DFT results

| Crystal | System | Theory | Remark | Electron affinity [eV] |
|---|---|---|---|---|
| SSe3W2 | 2D sheet | GGA-PBE | doubtful | 3.4 |
| S3SeSn2 | 2D sheet | HSEsol | doubtful | 5.0 |
| MoSeTe | 2D sheet | DFT-LDA | doubtful | 4.2 |
| S2W | 2D sheet | GGA-PBE | - | 3.8 |
| Bi3SbSe2Te4 | 2D sheet | PBE0@PBE | doubtful | 4.3 |
| PbBi2Se4 | sheet, +1% uniaxial strain in its plane, at right angles to a shortest lattice vector | HSE06@PBE | - | 4.9 |
| Bi2GeTe4 | 2D sheet | LAK | doubtful | 4.4 |
| CaO2Sn | 2D sheet | GGA-PBE | - | 2.0 |
| BrNTi | 2D sheet | r²SCAN | - | 5.7 |
| BePTe3 | 2D sheet | GGA-PBE | - | 4.4 |
| GeS | sheet, +1.5% biaxial strain in its plane | RPBE | - | 3.1 |
| MoS4W | 2D sheet | GGA-PBE | - | 4.1 |
| Pt2ZrTiS8 | sheet | rVV10 | - | 5.5 |
| Br6SnZn | 2D sheet, +4% biaxial strain in its plane | HSE | - | 5.0 |
| Hf2S2Se4Zr | 2D sheet, -2% biaxial strain in its plane | HSE06@PBE | - | 4.8 |
| GaInTe3 | 2D sheet | GGA-PBE | doubtful | 5.2 |
| S3Sb2 | 2D sheet | GGA-PBE | - | 4.7 |
| YTeI | sheet | PW91 | doubtful | 4.2 |
| MoSSe | 2D sheet | r²SCAN | - | 4.2 |
| ZrS2 | sheet | GGA-PBEsol | - | 5.3 |
| In6Se5S | sheet, +2% biaxial strain in its plane | PBE0@PBE | doubtful | 4.1 |
| MoS6W2 | 2D sheet, +1.2% uniaxial strain along a shortest lattice vector | GGA-PBE | - | 4.0 |
| MoTe4W | 2D sheet, +1.6% biaxial strain in its plane | HSE06@PBE | - | 3.4 |
| MoS2 | 2D sheet, -2% uniaxial strain along a shortest lattice vector | DFT-LDA | - | 4.5 |
| Bi4GeSnTe8 | 2D sheet | rSCAN | doubtful | 5.1 |
| SnO | sheet | HSE | doubtful: this k-mesh is coarse for a metal | 2.1 |
| SeSn | 2D sheet | rev-vdW-DF2 | - | 3.5 |
| BiSbSe3 | 2D sheet | PBE+D3 | - | 5.0 |
| HO3PSn | 2D sheet, +1.5% uniaxial strain in its plane, at right angles to a shortest lattice vector | r²SCAN | - | 1.8 |
| AsGaP2 | 2D sheet, +0.75% uniaxial strain along a shortest lattice vector | GGA-PBE | doubtful | 5.2 |
| Al2As3Bi2I3 | 2D sheet | rVV10 | doubtful | 4.3 |
| BrGe2P | 2D sheet, -2.4% biaxial strain in its plane | DFT-LDA | - | 4.7 |